{"compound": "ordered W₀.₅Mo₀.₅S₀.₅Te₁.₅", "space_group": "P2₁/m", "system": "nanosheet, 1 layer", "method": "mTASK", "remark": "doubtful", "ionization energy [eV]": 5.03}
{"compound": "BaCaSb", "space_group": "P4/nmm", "system": "neutral barium-on-calcium antisite defect, 24-atom cell, from the pure elements", "method": "DFT-r2SCAN", "ΔE_f [eV]": 0.43}
{"compound": "MgPtIn", "space_group": "I4mm", "method": "DFT-PBEsol", "remark": "without LO-TO splitting", "highest-frequency Γ mode without LO–TO splitting [cm-1]": 295}
{"compound": "Ba₃Ag₅(010) slab", "space_group": "Cmcm", "system": "11.6 Å film", "method": "DFT-HSE06", "remark": "doubtful", "DOS within ~0.2 eV of E_F [states/eV per atom]": 0.434}
{"compound": "RbTaSBr₄", "space_group": "C2", "system": "neutral oxygen in an interstitial position, 28-atom cell, from the pure elements", "method": "optB88-vdW", "remark": "doubtful: it includes the strain energy of another functional's geometry", "ΔE_f [eV]": -1.26}
{"compound": "BaCoO₃ (barium cobaltate)", "space_group": "Cmcm", "system": "(100)-oriented surface, 8.5 Å film", "method": "DFT-r2SCAN", "DOS within ~0.2 eV of E_F [states/eV per atom]": 0.175, "DOS spin polarization near E_F [%]": 49.37, "maximum atom-resolved spin moment [μ_B]": 1.984}
{"compound": "HfTe₃ (hafnium tritelluride)", "space_group": "P2₁/m", "method": "optB86b-vdW", "DOS within ~0.4 eV of E_F [states/eV per atom]": 0.358}
{"compound": "Sb3AsS6", "space_group": "Pmc21", "method": "r2SCAN+D3(BJ)", "calculated band-gap energy [eV]": 1.05}
{"compound": "Ba6Au3Sb2As", "space_group": "Immm", "method": "DFT-r2SCAN", "elastic Debye temperature θ_D [K]": 170.9}
{"compound": "CaLa₂Zn₃", "space_group": "P4/mmm", "system": "substitutional silver on the zinc site (next to 4 Ca and 4 La), 1 in 12", "method": "DFT-r2SCAN", "DOS within ~0.4 eV of E_F [states/eV per atom]": 0.762}
{"compound": "Ca₆LaTe₈", "space_group": "I4/mmm", "system": "neutral hydrogen in an interstitial position, 30-atom cell", "method": "DFT-PBEsol", "DOS within ~0.4 eV of E_F [states/eV per atom]": 0.287}
{"compound": "Ir₄YBiO₁₂", "space_group": "C2/m", "method": "MACE-MPA-0 (machine-learned potential)", "mean atomic volume [A^3/atom]": 13.0}